gaseous Pt(vtms)(CO)2, name: dicarbonyl(vinyltrimethylsilane)platinum by ωB97M-V//ωB97X-D3(BJ) → energy change of the cation on relaxation from the neutral geometry -0.81 eV, ΔE for anion relaxation from the neutral equilibrium structure -0.10 eV
gaseous BH2(NiPr2), name: (diisopropylamino)borane by ωB97M-V//ωB97X-D3(BJ) → energy change of the cation on relaxation from the neutral geometry -0.42 eV
gaseous SbCl3(SMe2), name: trichloro(dimethyl sulfide)antimony by ωB97M-V//ωB97X-D3(BJ) → E_cation(relaxed, weakly bound fragments) − E_cation(neutral geometry) -0.63 eV, ΔE for anion relaxation from the neutral equilibrium structure -1.49 eV